{"formula": "the reaction CH3CH2OH* → CH3CHOH* + H* on Mo(110) precovered with 1.8 CH2CHCHCH2 per nm²", "case": "1.12 nm² cell", "xc": "harmonic transition-state theory on optB88-vdW//rev-vdW-DF2", "remark": "the same calculation in rev-vdW-DF2 missed its lab check on clean surfaces' barriers", "log10 of the rate constant of the forward reaction in s⁻¹ at 200 °C": 6.3, "log10 of the rate constant of the forward reaction in s⁻¹ at 300 °C": 7.4, "log10 of the rate constant of the forward reaction in s⁻¹ at 400 °C": 8.3, "log10 of the reverse rate constant in s⁻¹ at 300 °C, per site at unit coverages": 3.4}
{"formula": "cyclo[C(CHC)CH(O)CCHCHCH]_ad + O_ad → cyclo[C(CHC)CCHCHCCH(O)]_ad + OH_ad on the (10-15) surface of Ru", "xc": "harmonic transition-state theory on RPBE//rev-vdW-DF2", "log10 of the forward reaction rate per site in s⁻¹ at unit coverages and 200 °C": -5.0, "log10 of the forward reaction rate per site in s⁻¹ at unit coverages and 300 °C": -1.9, "log10 of the forward reaction rate per site in s⁻¹ at unit coverages and 400 °C": 0.4, "log10 of the reverse rate constant in s⁻¹ at 300 °C, per site at unit coverages": 1.5}
{"formula": "CH2CC(a) → CHCC(a) + H(a) on the Rh(211) facet", "xc": "harmonic transition-state theory on r²SCAN+rVV10//rev-vdW-DF2", "remark": "the same calculation in rev-vdW-DF2 missed its lab check on barriers; the slab's lower magnetic state isn't used", "log10 of the rate constant of the forward reaction in s⁻¹ at 200 °C": 4.7, "log10 of the rate constant of the forward reaction in s⁻¹ at 300 °C": 6.3, "log10 of the rate constant of the forward reaction in s⁻¹ at 400 °C": 7.4, "log10 of the reverse rate constant in s⁻¹ at 300 °C, per site at unit coverages": 6.7}
{"formula": "Cl atom transfer from adsorbed SiCl3N(CH3)2 to the Si-terminated Mo3Si(110) surface, leaving SiCl2N(CH3)2*", "xc": "harmonic transition-state theory on r²SCAN+rVV10//rev-vdW-DF2", "remark": "the same calculation in rev-vdW-DF2 missed its lab check on barriers; an adsorbed state has a lower form, perhaps behind a barrier", "log10 of the rate constant of the forward reaction in s⁻¹ at 200 °C": 6.1, "log10 of the rate constant of the forward reaction in s⁻¹ at 300 °C": 6.9, "log10 of the rate constant of the forward reaction in s⁻¹ at 400 °C": 7.5}
{"formula": "elementary step SiF3I* → SiF2I* + F* on the Si-terminated (011) surface of IrSi (axes b < a < c)", "xc": "harmonic transition-state theory on r²SCAN+rVV10//rev-vdW-DF2", "remark": "the same calculation in rev-vdW-DF2 missed its lab check on barriers; the path may rise further; only an estimate, as no saddle converged; further bonds break past the saddle", "log10 of the rate constant of the forward reaction in s⁻¹ at 200 °C": 7.9, "log10 of the rate constant of the forward reaction in s⁻¹ at 300 °C": 8.7, "log10 of the rate constant of the forward reaction in s⁻¹ at 400 °C": 9.2, "log10 of the reverse rate constant in s⁻¹ at 300 °C, per site at unit coverages": -6.8, "log10 of the probability of reaction per surface impingement from the gas at 300 °C": -3.4}
{"formula": "reaction CHNH* → CNH* + H* on Si-terminated ZrSi2(021) (axes c < a < b)", "xc": "harmonic transition-state theory on optB88-vdW//rev-vdW-DF2", "remark": "the same calculation in rev-vdW-DF2 missed its lab check on barriers", "log10 of the rate constant of the forward reaction in s⁻¹ at 200 °C": 2.8, "log10 of the rate constant of the forward reaction in s⁻¹ at 300 °C": 4.5, "log10 of the rate constant of the forward reaction in s⁻¹ at 400 °C": 5.8, "log10 of the reverse rate constant in s⁻¹ at 300 °C, per site at unit coverages": 6.5}
{"formula": "the reaction Al(N(CH3)2)3F* → Al(N(CH3)2)2F* + N(CH3)2* on Al-terminated Al3Ti(110)", "xc": "harmonic transition-state theory on rev-vdW-DF2", "remark": "this method missed its lab check on barriers", "log10 of the rate constant of the forward reaction in s⁻¹ at 200 °C": 8.9, "log10 of the rate constant of the forward reaction in s⁻¹ at 300 °C": 9.7, "log10 of the rate constant of the forward reaction in s⁻¹ at 400 °C": 10.2, "log10 of the reverse rate constant in s⁻¹ at 300 °C, per site at unit coverages": 1.0}
{"formula": "decomposition of surface-bound SiClN(CH3)2 to surface-bound N(CH3)2 and SiCl on silicon-terminated tetragonal WSi2(112)", "xc": "harmonic transition-state theory on optB88-vdW//rev-vdW-DF2", "remark": "the same calculation in rev-vdW-DF2 missed its lab check on barriers", "log10 of the rate constant of the forward reaction in s⁻¹ at 200 °C": 11.6, "log10 of the rate constant of the forward reaction in s⁻¹ at 300 °C": 11.9, "log10 of the rate constant of the forward reaction in s⁻¹ at 400 °C": 12.1, "log10 of the reverse rate constant in s⁻¹ at 300 °C, per site at unit coverages": 9.7}
{"formula": "elementary step CH2OH* + * → CH2* + OH* on Al-terminated Al3Ta(110)", "xc": "harmonic transition-state theory on r²SCAN+rVV10//rev-vdW-DF2", "remark": "the same calculation in rev-vdW-DF2 missed its lab check on barriers", "log10 of the rate constant of the forward reaction in s⁻¹ at 200 °C": 6.3, "log10 of the rate constant of the forward reaction in s⁻¹ at 300 °C": 7.7, "log10 of the rate constant of the forward reaction in s⁻¹ at 400 °C": 8.6, "log10 of the reverse rate constant in s⁻¹ at 300 °C, per site at unit coverages": -5.1}
{"formula": "SiFCH3(ads) → CH3(ads) + SiF(ads) on hexagonal MoSi2(10-11) (Si termination)", "xc": "harmonic transition-state theory on r²SCAN+rVV10//rev-vdW-DF2", "remark": "the same calculation in rev-vdW-DF2 missed its lab check on barriers", "log10 of the rate constant of the forward reaction in s⁻¹ at 200 °C": 0.7, "log10 of the rate constant of the forward reaction in s⁻¹ at 300 °C": 2.8, "log10 of the rate constant of the forward reaction in s⁻¹ at 400 °C": 4.2, "log10 of the reverse rate constant in s⁻¹ at 300 °C, per site at unit coverages": 1.1}
{"formula": "breakdown of AlH(CH3) already adsorbed on Al/Sc-terminated Al3Sc(111) into AlH* and CH3*", "xc": "harmonic transition-state theory on optB88-vdW//rev-vdW-DF2", "remark": "the same calculation in rev-vdW-DF2 missed its lab check on barriers", "log10 of the rate constant of the forward reaction in s⁻¹ at 200 °C": -1.5, "log10 of the rate constant of the forward reaction in s⁻¹ at 300 °C": 0.9, "log10 of the rate constant of the forward reaction in s⁻¹ at 400 °C": 2.5, "log10 of the reverse rate constant in s⁻¹ at 300 °C, per site at unit coverages": 5.6}
{"formula": "reaction Ir(MeCp)* → Ir* + (MeCp)* on Ir(211)", "xc": "harmonic transition-state theory on rev-vdW-DF2", "remark": "this method missed its lab check on barriers; DFT didn't follow the whole path; the saddle is mainly another motion than the bond's breaking", "log10 of the rate constant of the forward reaction in s⁻¹ at 200 °C": -0.8, "log10 of the rate constant of the forward reaction in s⁻¹ at 300 °C": 1.6, "log10 of the rate constant of the forward reaction in s⁻¹ at 400 °C": 3.3, "log10 of the reverse rate constant in s⁻¹ at 300 °C, per site at unit coverages": 2.1}
{"formula": "the reaction Si(CH3)(CHCH2)* → SiCH3* + CH2CH* on Cu(111)", "xc": "harmonic transition-state theory on RPBE//rev-vdW-DF2", "remark": "the saddle has no imaginary mode on a rigid slab", "log10 of the rate constant of the forward reaction in s⁻¹ at 200 °C": 5.5, "log10 of the rate constant of the forward reaction in s⁻¹ at 300 °C": 6.7, "log10 of the rate constant of the forward reaction in s⁻¹ at 400 °C": 7.6, "log10 of the reverse rate constant in s⁻¹ at 300 °C, per site at unit coverages": 11.8}